First-principles data

Q: What does the Bethe-Salpeter equation (on r²SCAN's bands, from G0W0's gap) give for Ba3SnTa2O9 (space group P63/m) (gap: G0W0)?
A: The theoretical photon energy of the first bright exciton (counted from G0W0's gap) is 3.50 eV.

Q: What does the Bethe-Salpeter equation (on r²SCAN's bands, from G0W0's gap) give for CsB(OH)4 (space group P42_12) (gap: G0W0)?
A: The theoretical photon energy of the first bright exciton (counted from G0W0's gap) is 8.15 eV.

Task: estimate the the Bethe-Salpeter equation (on r²SCAN's bands, from G0W0's gap) result for KH4ClF4 (space group I-42m) (gap: G0W0).
Answer: theoretical photon energy of the first bright exciton (counted from G0W0's gap) 8.52 eV

Task: estimate the the Bethe-Salpeter equation (on r²SCAN's bands, from G0W0's gap) result for calcite-type scandium borate (gap: G0W0).
Answer: theoretical photon energy of the first bright exciton (counted from G0W0's gap) 6.60 eV

Q: What does the Bethe-Salpeter equation (on r²SCAN's bands, from G0W0's gap) give for NaInSiO4 (space group Pnma) (gap: G0W0)?
A: The theoretical photon energy of the first bright exciton (counted from G0W0's gap) is 5.69 eV.

Task: estimate the the Bethe-Salpeter equation (on r²SCAN's bands, from G0W0's gap) result for vanadium antimonate (space group C2/c) (gap: G0W0).
Answer: theoretical photon energy of the first bright exciton (counted from G0W0's gap) 3.09 eV

Q: What does the Bethe-Salpeter equation (on r²SCAN's bands, from G0W0's gap) give for petedunnite (CaZnSi2O6) (space group C2/c) (gap: G0W0)?
A: The theoretical photon energy of the first bright exciton (counted from G0W0's gap) is 7.30 eV.

Q: What does the Bethe-Salpeter equation (on r²SCAN's bands, from G0W0's gap) give for K2BeCl4 (space group I-42m) (gap: G0W0)?
A: The theoretical photon energy of the first bright exciton (counted from G0W0's gap) is 7.89 eV.

Task: estimate the the Bethe-Salpeter equation (on r²SCAN's bands, from G0W0's gap) result for InAlSiO4 (space group P6_3) (gap: G0W0).
Answer: theoretical photon energy of the first bright exciton (counted from G0W0's gap) 5.07 eV

Q: What does the Bethe-Salpeter equation (on r²SCAN's bands, from G0W0's gap) give for YIn(BO3)2 (space group R-3)?
A: The theoretical photon energy of the first bright exciton (counted from G0W0's gap) is 6.66 eV.

Q: What does the Bethe-Salpeter equation (on r²SCAN's bands, from G0W0's gap) give for GaSnO(BO3) (space group Pmn2_1) (gap: G0W0)?
A: The theoretical photon energy of the first bright exciton (counted from G0W0's gap) is 4.19 eV.

Task: estimate the the Bethe-Salpeter equation (on r²SCAN's bands, from G0W0's gap) result for K3Si3B2O10Cl (space group P2_12_12).
Answer: theoretical photon energy of the first bright exciton (counted from G0W0's gap) 7.85 eV

Task: estimate the the Bethe-Salpeter equation (on r²SCAN's bands, from G0W0's gap) result for alpha-strontium germanate (gap: G0W0).
Answer: theoretical photon energy of the first bright exciton (counted from G0W0's gap) 5.88 eV

Q: What does the Bethe-Salpeter equation (on r²SCAN's bands, from G0W0's gap) give for rhombohedral KIO3 (space group R3m) (gap: G0W0)?
A: The theoretical photon energy of the first bright exciton (counted from G0W0's gap) is 4.59 eV.

Task: estimate the the Bethe-Salpeter equation (on r²SCAN's bands, from G0W0's gap) result for Li2TiGeO5 (space group P1) (gap: G0W0).
Answer: theoretical photon energy of the first bright exciton (counted from G0W0's gap) 5.48 eV

Task: estimate the the Bethe-Salpeter equation (on r²SCAN's bands, from G0W0's gap) result for CdB21N21 (space group P-6) (gap: G0W0).
Answer: theoretical photon energy of the first bright exciton (counted from G0W0's gap) 4.93 eV

Task: estimate the the Bethe-Salpeter equation (on r²SCAN's bands, from G0W0's gap) result for YSn4O(PO4)3 (space group P6_3) (gap: G0W0).
Answer: theoretical photon energy of the first bright exciton (counted from G0W0's gap) 4.72 eV

Task: estimate the the Bethe-Salpeter equation (on r²SCAN's bands, from G0W0's gap) result for LiInSiO4 olivine.
Answer: theoretical photon energy of the first bright exciton (counted from G0W0's gap) 6.04 eV

Q: What does the Bethe-Salpeter equation (on r²SCAN's bands, from G0W0's gap) give for metaboric acid (space group P2_1) (gap: G0W0)?
A: The theoretical photon energy of the first bright exciton (counted from G0W0's gap) is 9.95 eV.

Q: What does the Bethe-Salpeter equation (on r²SCAN's bands, from G0W0's gap) give for Ga2Al(AsO4)3 (space group C2) (gap: G0W0)?
A: The theoretical photon energy of the first bright exciton (counted from G0W0's gap) is 6.90 eV.

Task: estimate the the Bethe-Salpeter equation (on r²SCAN's bands, from G0W0's gap) result for lithium nitrate (space group R-3c) (gap: G0W0).
Answer: theoretical photon energy of the first bright exciton (counted from G0W0's gap) 5.36 eV

Q: What does the Bethe-Salpeter equation (on r²SCAN's bands, from G0W0's gap) give for KH3ClF3 (space group R3) (gap: G0W0)?
A: The theoretical photon energy of the first bright exciton (counted from G0W0's gap) is 8.06 eV.

Task: estimate the the Bethe-Salpeter equation (on r²SCAN's bands, from G0W0's gap) result for pyrophyllite (AlSi2O5(OH)) (space group P-1) (gap: G0W0).
Answer: theoretical photon energy of the first bright exciton (counted from G0W0's gap) 8.59 eV

Q: What does the Bethe-Salpeter equation (on r²SCAN's bands, from G0W0's gap) give for Be(OH)2 (space group P212121) (gap: G0W0)?
A: The theoretical photon energy of the first bright exciton (counted from G0W0's gap) is 8.44 eV.